First-principles data

1. Sc4As3 (space group I-43d): r2SCAN volume magnetization μ0M 0.22 T, spin polarization ratio at the Fermi level -28 %
2. FeNiRh4Ga2 (space group P4/mmm): r2SCAN volume magnetization μ0M 0.70 T, spin polarization ratio at the Fermi level -77 %
3. W2Cr3Fe (space group R-3m): r2SCAN volume magnetization μ0M 0.49 T, spin polarization ratio at the Fermi level -38 %
4. TlSr3NiO6 (space group C2/c): r2SCAN+U volume magnetization μ0M 0.076 T
5. K4Ac3CdO8 (space group C2/m): r2SCAN volume magnetization μ0M 0.038 T, spin polarization ratio at the Fermi level -98 %
6. Fe6Pd12Au (space group R-3): r2SCAN volume magnetization μ0M 0.99 T, spin polarization ratio at the Fermi level -56 %
7. CuMnFeO4 (space group P4122): r2SCAN+U volume magnetization μ0M 0.32 T
8. Fe5GeB2 (space group I4/mcm): r2SCAN volume magnetization μ0M 1.65 T, spin polarization ratio at the Fermi level -44 %
9. NaCr5S8 (space group Cm): r2SCAN volume magnetization μ0M 0.14 T
10. Ti2FeCoSb2 (space group R3m): r2SCAN volume magnetization μ0M 0.11 T, spin polarization ratio at the Fermi level -95 %
11. K2SrUTe4 (space group P2/m): r2SCAN+rVV10 volume magnetization μ0M 0.078 T
12. Na2PbCoO4 (space group I-4): r2SCAN+U volume magnetization μ0M 0.30 T
13. NiRhPd4 (space group C2/m): r2SCAN volume magnetization μ0M 0.48 T, spin polarization ratio at the Fermi level -49 %
14. Fe6PdPt (space group Cmmm): r2SCAN volume magnetization μ0M 2.07 T, spin polarization ratio at the Fermi level -58 %
15. Y2Sc3Rh2 (space group C2/m): r2SCAN volume magnetization μ0M 0.064 T, spin polarization ratio at the Fermi level 25 %
16. LaCrFe11 (space group Imm2): r2SCAN volume magnetization μ0M 1.61 T, spin polarization ratio at the Fermi level -47 %
17. C12H18Fe3N4O18 (space group P-1): r2SCAN+U+rVV10 volume magnetization μ0M 0.093 T
18. Hf3Fe2Co7 (space group R-3m): r2SCAN volume magnetization μ0M 0.96 T, spin polarization ratio at the Fermi level -54 %
19. CeVI6 (space group P-31m): r2SCAN+U+rVV10 volume magnetization μ0M 0.11 T
20. Ni2Pd3 (space group C2/c): r2SCAN volume magnetization μ0M 0.47 T, spin polarization ratio at the Fermi level -74 %
21. V8Rh (space group I4/mmm): r2SCAN volume magnetization μ0M 0.040 T, spin polarization ratio at the Fermi level -9 %
22. AmCl4 (space group P-1): r2SCAN+rVV10 volume magnetization μ0M 0.50 T
23. AmGe(PO4)2 (space group C2/m): r2SCAN volume magnetization μ0M 0.55 T
24. Ta5CrRu4 (space group P4/mmm): r2SCAN volume magnetization μ0M 0.039 T, spin polarization ratio at the Fermi level -25 %